DFT results

Q: What does GGA-PBEsol give for the band of the O-H stretch of OH bonded to Hf and Si (one mode per cell) at the reacting site before the step Hf-O-H* + InMe3 → Hf-O-InMe2* + CH4 (earlier: HfCl4 binds at O-H and loses Cl as HCl, then H2O replaces the grafted group's Cl with OH, releasing HCl (three times)) on α-cristobalite SiO2(101) with 4.9 single silanols per nm² (1.6 nm² cell) (remark: not checked against measurements)?
A: The IR intensity per cell with the field normal to the surface is 23 km/mol.